Relaxed structures from a DFT study of Ge on Ga's site next to Sc on Ga's site in GaN (P63mc)

They can include metastable forms, forms that only their symmetry keeps from distorting, and reference structures, such as a clean host or a free molecule. Many lattices were held, and may come from another functional. Learned potentials proposed many of the starting structures, and made any amorphous part.

A supercell with the defect (76 Ga, 1 Ge, 78 N and 1 Sc atoms, charge +1), relaxed in r2SCAN:
156
Lattice="11.1438 -2.7574 5.1846 -1.592 -8.2721 10.3692 6.3679 -5.5148 -10.3692" pbc="T T T"
N 7.955 -6.434 -8.415
Ga 6.368 -7.362 -7.765
N 6.372 -7.355 -5.813
N 12.744 -7.358 -5.826
N 9.556 -7.35 -5.828
N 4.781 -4.591 -5.838
Ga 6.37 -9.191 -5.165
Ga 4.777 -6.431 -5.19
Ga 7.966 -6.429 -5.191
Ga 11.145 -6.434 -5.184
N 6.363 -9.191 -3.182
N 9.563 -9.186 -3.241
N 12.74 -9.191 -3.232
N 15.923 -9.197 -3.228
N 4.766 -6.422 -3.243
N 7.971 -6.423 -3.245
N 11.147 -6.433 -3.232
N 3.181 -3.672 -3.235
N 6.367 -3.678 -3.23
Ga 4.746 -10.132 -2.631
Ga 7.992 -10.123 -2.61
Ga 11.15 -10.109 -2.592
Ga 14.324 -10.116 -2.589
Ga 9.553 -7.351 -2.595
Ga 12.731 -7.356 -2.591
Ga 15.897 -7.367 -2.592
Ga 6.368 -7.31 -2.613
Ga 4.771 -4.586 -2.592
Ga 7.962 -4.589 -2.59
N 4.666 -10.24 -0.655
N 8.057 -10.161 -0.671
N 6.367 -7.23 -0.676
N 6.307 -12.837 -0.62
N 11.171 -10.113 -0.64
N 14.336 -10.11 -0.64
N 3.196 -7.367 -0.638
N 9.552 -7.351 -0.64
N 12.74 -7.352 -0.639
N 4.76 -4.564 -0.64
N 7.972 -4.569 -0.639
N 11.145 -4.594 -0.636
N 3.171 -1.819 -0.639
Ge 4.743 -11.979 -0.007
Ga 7.99 -11.958 0.007
Ga 11.144 -11.95 -0.004
Ga 14.323 -11.947 -0.006
Sc 6.373 -9.177 -0.049
Ga 9.593 -9.192 0
Ga 12.75 -9.189 0.003
Ga 4.765 -6.393 0
Ga 7.976 -6.397 -0.001
Ga 11.147 -6.434 -0.001
Ga 14.327 -6.431 -0.001
Ga 3.172 -3.663 0.005
Ga 6.369 -3.673 -0.001
Ga 1.58 -0.938 0.01
N 4.768 -11.954 1.883
N 11.137 -11.948 1.949
N 9.552 -14.708 1.954
N 7.957 -11.949 1.951
N 14.318 -11.948 1.952
N 3.178 -9.195 1.952
N 6.369 -9.191 2.016
N 9.555 -9.192 1.954
N 12.738 -9.192 1.956
N 1.593 -6.434 1.954
N 4.774 -6.431 1.953
N 7.961 -6.432 1.953
N 11.144 -6.435 1.953
N 3.178 -3.674 1.956
N 6.367 -3.678 1.952
N 9.552 -3.677 1.96
Ga 6.38 -12.877 2.589
Ga 9.553 -12.871 2.593
Ga 12.723 -12.867 2.588
Ga 4.768 -10.095 2.604
Ga 7.972 -10.11 2.612
Ga 11.147 -10.11 2.594
Ga 14.329 -10.107 2.589
Ga 9.553 -7.352 2.593
Ga 12.736 -7.353 2.592
Ga 3.183 -7.349 2.593
Ga 6.369 -7.338 2.61
Ga 1.589 -4.596 2.6
Ga 4.772 -4.592 2.592
Ga 7.956 -4.596 2.592
Ga 11.142 -4.602 2.591
Ga 3.187 -1.84 2.593
Ga 6.365 -1.843 2.589
N 6.359 -12.861 4.529
N 9.543 -12.87 4.543
N 12.706 -12.873 4.542
N 1.591 -10.109 4.547
N 4.771 -10.12 4.543
N 11.146 -10.11 4.548
N 3.186 -7.355 4.545
N 9.551 -7.353 4.547
N 12.737 -7.356 4.546
N 4.777 -4.595 4.544
N 7.96 -4.593 4.546
N 11.143 -4.602 4.546
N 14.358 -15.629 4.564
N 7.967 -10.112 4.558
N 6.367 -7.346 4.558
N 1.59 -4.595 4.558
Ga 12.714 -14.699 5.19
Ga 4.774 -11.951 5.193
Ga 14.273 -11.955 5.192
Ga 7.956 -11.949 5.186
Ga 11.123 -11.945 5.187
Ga 3.182 -9.192 5.186
Ga 6.369 -9.191 5.178
Ga 9.555 -9.189 5.193
Ga 12.738 -9.193 5.186
Ga 1.593 -6.439 5.18
Ga 4.773 -6.432 5.189
Ga 7.961 -6.437 5.192
Ga 11.144 -6.447 5.188
Ga 3.189 -3.673 5.179
Ga 6.365 -3.681 5.188
Ga 9.55 -3.715 5.196
N 12.736 -14.705 7.135
N 7.96 -11.948 7.136
N 11.141 -11.949 7.138
N 3.184 -9.196 7.137
N 6.365 -9.193 7.133
N 9.554 -9.188 7.144
N 1.588 -6.447 7.137
N 4.773 -6.433 7.142
N 7.961 -6.435 7.143
N 11.144 -6.435 7.141
Ga 9.548 -12.867 7.778
Ga 12.725 -12.866 7.784
Ga 1.593 -10.109 7.774
Ga 4.778 -10.111 7.777
Ga 7.958 -10.108 7.771
Ga 11.144 -10.111 7.775
Ga -0.007 -7.353 7.752
Ga 3.187 -7.36 7.774
Ga 6.366 -7.356 7.775
Ga 9.553 -7.351 7.783
N 4.778 -10.109 9.73
N 7.961 -10.104 9.727
N 11.146 -10.113 9.729
N 3.181 -7.373 9.728
N 6.366 -7.355 9.73
N 9.556 -7.348 9.742
Ga 9.554 -9.193 10.35
Ga 7.968 -11.937 10.368
Ga 11.143 -11.95 10.37
Ga 3.188 -9.201 10.372
Ga 6.368 -9.191 10.366
N 11.141 -11.947 12.33
N 6.369 -9.194 12.329
N 9.547 -9.204 12.308
Ga 7.956 -10.116 12.937
